First-principles data

Interstitial H (charge +1; 4.5 Å into the 4H-SiC from the interface at the Si face (0001) of 4H-SiC; nearest its centre are H at 0.0 Å, C at 1.1 Å and Si at 1.8 Å) in a stack of nitrided SiO2 on the polar faces of 4H-SiC was studied in PBEsol on HSE06 geometries (remark: atoms' shifts narrowly missed their lab check; one small model of the interface), where its initial-state C 1s binding-energy shift caused by the defect (one atom 1.1 Å from the defect's centre) equals 1.64 eV, its initial-state Si 2p binding-energy shift caused by the defect (one atom 1.8 Å from the defect's centre) equals 1.15 eV, its initial-state Si 2p binding-energy shift caused by the defect (mean over 2 atoms 2.1 Å from the defect's centre) equals 0.59 eV, its initial-state C 1s binding-energy shift caused by the defect (one atom 2.3 Å from the defect's centre) equals 0.48 eV, its initial-state C 1s binding-energy shift caused by the defect (one atom 2.4 Å from the defect's centre, the lower in value of 2 sorts there) equals 0.47 eV and its initial-state C 1s binding-energy shift caused by the defect (one atom 2.4 Å from the defect's centre, the higher in value of 2 sorts there) equals 0.58 eV.